Simulation summary

Crystal, Case, Theory, Remark, "Core-level Rh 3d5/2 binding energy (from the Fermi level, calibrated to one measured line) [eV]", Core-level Rh 3d5/2 binding-energy shift (relative to the substrate's own line) [eV], Initial-state part of the Rh 3d5/2 shift (relative to the substrate's own line) [eV], Final-state (screening) part of the Rh 3d5/2 shift (relative to the substrate's own line) [eV]
adsorbate-free Rh(111), "surface Rh atom (bonded to 9 Rh, and to 2 C of the adsorbate; 0.2 Å above the adsorbate-free surface's top heavy atom; one of 2 alike) beside intact adsorbed CoCp2, adsorption density 1.01 nm⁻²", r²SCAN ΔSCF on r²SCAN+rVV10 geometries, "its lab check passed, but had no case like this; partly dissociated, with a bond stretched by over 18%; includes a rearrangement of the slab", 307.20, -0.02, -0.28, 0.26